Calculated properties

Task: estimate the AM05 result for Rh3AgCu2Al2 [Pmmm, no. 47] (+1.6% uniaxial strain along [010]).
Answer: density of states within about 0.2 eV of the Fermi level 0.378 states/eV per atom

Q: What does rVV10 give for C22F14 [C2/m, no. 12] (at 2 GPa)?
A: The lowest optical phonon at the zone centre (negative if imaginary) is 26.47 cm⁻¹.